DFT results

Q: What does r2SCAN give for RbHg4 [I4/mmm]?
A: The V/N is 32 Å³/atom.